First-principles data

We ran LDA on Cu3 Lu1 O12 V4 (Im-3, #204) and found that its net magnetization is 0.00 μ_B/atom.
When Fe7 Ge1 (I4/mmm, #139) is calculated with TPSS, the net magnetization is 2.05 μ_B/atom.
We ran HSE06 on F6 Mo1 Tl1 (Fm-3m, #225) and found that its net magnetization is 0.12 μ_B/atom.
When Ca3 Fe2 O9 Ru1 (P4/mmm, #123) (keeping the Sr3RuFe2O9 lattice) is calculated with PBEsol, the net magnetization is 0.50 μ_B/atom.
We ran PBEsol on Fe1 O6 Sb2 (P42/mnm, #136) and found that its net magnetization is 0.46 μ_B/atom.
When Mn3 Pd1 Pt2 (P3m1, #156) is calculated with HSE06 (remark: not the ground state), the net magnetization is 2.29 μ_B/atom.
We ran r2SCAN+D3(BJ) on C8H28F6N2O4V2 (P-1) (at 0.5 GPa) and found that its net magnetization is 0.04 μ_B/atom.
When PbMoF6 (P312) (-3% uniaxial strain along [0001]) is calculated with r2SCAN, the net magnetization is 0.25 μ_B/atom.
When La1 Mn2 Sn2 (I4/mmm, #139) is calculated with r2SCAN, the net magnetization is 0.00 μ_B/atom.
We ran BEEF-vdW on Cu4 N12 O1 P6 (I-43m, #217) and found that its net magnetization is 0.17 μ_B/atom.
We ran AM05 on Au1 Cr1 Pd6 (P4/mmm, #123) (remark: not the ground state) and found that its net magnetization is 0.31 μ_B/atom.
When Ga1 Ge1 Mn6 (P4/mmm, #123) (under biaxial strain of +1% in the (100) plane) is calculated with HSEsol, the net magnetization is 1.00 μ_B/atom.